DFT results

compound, symmetry, case, experiment, theory, remark, result
In2CS, R3m, "(11-20) surface, 9.6 Å film", -, PBE0, -, calculated smallest direct gap 1.482 eV
CdZn2O3, Imm2, "(010) surface, 5.1 Å film", -, PBE, -, mean distance to the nearest neighbour 1.944 Å; distance between the film's outermost nuclei 3.611 Å; shortest distance between two atoms 1.874 Å
ordered Ga0.5Al0.5P, R3m, "neutral point defect Ga_P (next to 3 Al and 1 Ga), 28-atom simulation cell, with respect to the elemental phases", -, PBEsol, -, formation energy 3.5 eV
InBAlAs3, Imm2, -, -, PET-OMat-S (machine-learned potential), -, formation energy 0.0 eV per atom
CdI2-type MgBr2, P-3m1, -0.5% biaxial strain in the (0001) plane, unstrained MgBr2 (P-3m1): band gap = 8.2 eV, HSE06@PBE, -, calculated widest gap near the Fermi level 5.626 eV; calculated gap between filled and empty levels 5.626 eV
(100) ordered TiSi0.5Ge1.5 surface, C2, thickness t = 6.5 Å, -, PBE, -, surface energy 1.4 J/m²
Mg3Al, P63/mmc, -, -, r²SCAN, doubtful, density of states within about 0.4 eV of the Fermi level 0.420 states/eV per atom; energy of mixing from Mg and Al in the P63/mmc structure 5.813 meV/atom
CoAu3, Pm-3m, -, -, PBEsol, not the ground state, "largest spin moment on one atom 1.628 μB; Drude plasma energy (mean over directions) 6.187 eV; resistivity times mean free path, ρλ (mean over directions) 8.448 10⁻¹⁶ Ω m²; energy of mixing from Au and Co in the Fm-3m structure 242.3 meV/atom"
(100) Si5C surface, I-4m2, 3.6 Å thick hydrogen-passivated film, -, PBEsol, -, ionization potential 4.3 eV
YIn2Cu3O6, C2/m, -, -, SevenNet-0+D3(BJ) (machine-learned potential), -, shear modulus (Hill average) 21.28 GPa; Young's modulus (Hill average) 60.46 GPa; highest zone-centre vibration of the computed cell 669.9 cm⁻¹; energy of mixing from YCuO2 and InCuO2 in the R-3m structure 16.13 meV/atom; Poisson's ratio (Hill average) 0.420; longitudinal speed of sound in a polycrystal 5.164 km/s
WSSe, P-3m1, "sheet, 4 layers", -, PBE+D3(BJ), -, cleavage energy 0.6 J/m²
SnSb2Te4, -, "point defect Bi_Sn in a sheet, in-plane biaxial strain ε = +1%, substitution fraction 1/4", -, PBEsol, -, lattice constant a 4.322 Å; height between the outermost atoms 10.91 Å; mean distance from the doped site to its 6 nearest neighbours 3.144 Å; change in area per atom 0.000 %